Calculated properties

When AlH2 adsorbed on Al-terminated Al3Ta(110) is calculated with optB88-vdW//rev-vdW-DF2 (remark: the same calculation in rev-vdW-DF2 missed its lab check), the formation energy (against Al(s) and H2(g)) is -0.21 eV.
When the surface reaction CH2CH2I_ads → C2H4_ads + I_ads on single-crystal Rh(111) is calculated with harmonic transition-state theory on rev-vdW-DF2 (remark: this method missed its lab check on barriers; no saddle, as the path falls straight to the products; a reactant or product has no intact minimum), the log10 of the backward rate constant in s⁻¹ (300 °C, per site at unit coverages) is -0.5.
We ran LAK + Boltzmann transport with a constant mean free path on Nb3Te4 (space group P63/m) (r2SCAN structure) (remark: not checked against measurements; without dispersion, so weakly bound layers or chains may lie too far apart) and found that its transverse orbital magnetoresistance Δρ/ρ (averaged over three axes, with field times mean free path at 100 T nm) is 2.0 %, its transverse orbital magnetoresistance Δρ/ρ (averaged over three axes, with field times mean free path at 1000 T nm) is 83 %, its longitudinal orbital magnetoresistance Δρ/ρ (averaged over three axes, with field times mean free path at 100 T nm) is 1.0 % and its longitudinal orbital magnetoresistance Δρ/ρ (averaged over three axes, with field times mean free path at 1000 T nm) is 26 %.
We ran r²SCAN on an O atom (neighbours Ga at 1.89 Å (which has 3 O), Ga at 1.91 Å (5 O), In at 2.04 Å (6 O); 3.63 Å from the defect) at an O vacancy holding one H (charge 0; as H on metal; the missing O was bonded to 3 Ga; nearest metals Ga at 1.9 Å, Ga at 1.9 Å, Ga at 2.0 Å, Ga at 3.1 Å and Ga at 3.6 Å) in amorphous indium gallium oxide with an atomic In:Ga ratio of 1:5 (remark: not checked against measurements; a learned potential made the glass; this form is never the stable one in HSE06) and found that its isotropic ¹⁷O hyperfine coupling is -67.9 MHz, its principal ¹⁷O hyperfine value (smallest in size) is -57.0 MHz, its principal ¹⁷O hyperfine value (middle in size) is -57.6 MHz and its principal ¹⁷O hyperfine value (largest in size) is -89.0 MHz.
We ran r2SCAN-D4//ωB97X-D3(BJ) on the gas-phase dissociation Ta(NtBu)(OH)3 → Ta(OH)3 + NtBu (remark: not checked against measurements) and found that its bond dissociation energy at 0 K is 5.96 eV.
When gaseous RhF(CO)3 (name: tricarbonylfluororhodium) is calculated with ωB97X-D3(BJ), the zero-point energy is 0.730 eV, the lowest harmonic wavenumber is 52 cm-1 and the highest harmonic wavenumber is 2282 cm-1.
When the gas-phase electron-impact dissociative ionization ZrO2 + e⁻ → O⁺ + ZrO + 2e⁻ is calculated with B2GP-PLYP-D3(BJ)//ωB97X-D3(BJ) (remark: not checked against measurements; a ground state's spin is unsure), the thermochemical threshold energy at 0 K is 20.17 eV.
When amorphous Ti42C17N41 with one added Re atom (relaxed from the largest voids, mean over sites) is calculated with r²SCAN (remark: a learned potential made the glass), the Bader charge of Re (at the easiest hop's saddle) is 0.87 e, the Bader volume of Re (at the easiest hop's saddle) is 16.6 Å³, the magnetic moment of Re (at the easiest hop's saddle) is 0.0 μB and the distance from Re to its nearest atom (at the easiest hop's saddle) is 2.03 Å.
We ran one-shot HSE06 on r2SCAN+rVV10 orbitals and geometries on a free-standing slab model of the anatase (I41/amd) TiO2 (100) surface containing 3 cation layers (bare) (remark: this method missed its lab check; it may have no barrier to the lower form; only metastable; the k-mesh can miss a band edge) and found that its ionisation energy (from the bulk band edge, mean of both faces) is 7.76 eV.
When the transition state of the gas-phase reaction Al(CH3CH(CH3)O)(CH3)2 + Si(OH)(OSiH3)3 → Al(CH3CH(CH3)O)(CH3)(OH) + Si(CH3)(OSiH3)3 (singlet path; second reactant: a molecular model of a lone silanol; surface modeled: silica) is calculated with ωB97X-D3(BJ), the Si-C distance (forming bond) is 1.98 Å and the Si-C Mayer bond order (forming bond) is 0.92.
We ran transition-state theory on r2SCAN+rVV10 (no better than guessing on published processes) on the initial uptake of isopropoxodimethylaluminium after the inhibitor acetylacetone (enol) (100 Pa; a layer with a one-molecule gap in each cell wherever it stays) on bare W(110) versus amorphous SiO2 with 4.1 OH per nm² (precursor at 10 Pa) (remark: this method missed its lab check on sticking probabilities; first steps on ideal surfaces, not a film's selectivity; one patch of a glass that a learned potential made; the reference surface relaxed to a lower form; the slab has a lower form; this approach missed its lab check on selectivity; uptake on SiO2 may be too high; uptake on W(110) may be too high) and found that its log10 of the uptake rate on W(110) over that on SiO2 (150 °C) is 0.0, its log10 of the uptake rate on W(110) over that on SiO2 (250 °C) is 0.0 and its log10 of the uptake rate on W(110) over that on SiO2 (350 °C) is 0.0.
We ran LDA on wurtzite Al0.67Sc0.33N with La on 2.08% of the cation sites (stress-free, one quasi-random Al31Sc16LaN48 cell, lowest unconstrained path found for polarization reversal in 48 formula units) (remark: not checked against measurements) and found that its switching barrier is 73.2 meV per formula unit.
We ran rev-vdW-DF2 on AlF2I on the Al/Ni-terminated (110) surface of NiAl (remark: a bond is so stretched that an adsorbate may be little more than its pieces) and found that its shortest bond from adsorbate Al to surface Ni is 2.31 Å, its shortest bond from adsorbate Al to surface Al is 2.75 Å, its shortest bond from adsorbate F to surface Al is 1.96 Å, its shortest bond from adsorbate I to surface Ni is 2.67 Å, its shortest bond from adsorbate I to surface Al is 2.98 Å and its longest Al-F bond length within the adsorbate is 1.79 Å.
We ran LAK on r2SCAN geometries on an O atom (neighbours Ga at 1.81 Å (which has 4 O), Ga at 1.82 Å (3 O), In at 2.20 Å (6 O); 2.49 Å from the defect) at an O vacancy (charge +1; the missing O was bonded to 1 In and 2 Ga; nearest metals Ga at 1.8 Å, Ga at 1.9 Å, In at 2.7 Å, Zn at 3.4 Å and In at 3.5 Å) in amorphous multicomponent oxide with In, Ga and Zn cations in a mole ratio of 1:3:2 (remark: a learned potential made the glass; this form is never the stable one in HSE06) and found that its net s spin on the atom (in its PAW sphere) is 0.005 electrons and its net p spin on the atom (in its PAW sphere) is 0.058 electrons.
When the reaction O-AlMe2* → O-Al(CH2)* + CH4 (hydrogen transfer between ligands; following O-H* + AlMe3 → O-AlMe2* + CH4; the grafted Al is bonded to one O and one OH of the surface) on α-cristobalite SiO2(101) with single silanols (one OH per surface Si) at 4.9 per nm² (1.63 nm² cell) is calculated with ωB97M-V//r2SCAN+rVV10 (remark: not checked against measurements; other bonds change too), the reaction energy (to the separated products) is -0.84 eV, the reaction energy (to the adsorbed products, before desorption) is -0.99 eV and the desorption energy of the gaseous product is 0.14 eV.
We ran r²SCAN on a Mg_Hf-Si_Hf pair in monoclinic hafnium oxide (charge -2, C1 symmetry, local vibrational mode: the highest of 2, mainly a stretch of O-Si) and found that its share of the mode's kinetic energy (on an O 1.64 Å from the defect's Si) is 0.48, its share of the mode's kinetic energy (on the defect's Si) is 0.36 and its share of the mode's kinetic energy (on an O 1.65 Å from the defect's Si) is 0.10.